{"compound": "MgFe₂O₄", "space_group": "R3m, #160", "system": "element: Fe", "method": "r2SCAN, calibrated", "δIS(⁵⁷Fe) [mm/s]": 0.43}
{"compound": "Li₂FeO₃", "space_group": "C2, #5", "system": "element: Fe", "method": "r2SCAN, calibrated", "δIS(⁵⁷Fe) [mm/s]": 0.08}
{"compound": "Fe₂VO₅", "space_group": "C2/c, #15", "system": "element: Fe", "method": "r2SCAN, calibrated", "δIS(⁵⁷Fe) [mm/s]": 0.73}
{"compound": "Li2NiFe2O5", "space_group": "Cmcm", "system": "element: Fe", "method": "r2SCAN, calibrated", "δIS(⁵⁷Fe) [mm/s]": 0.52}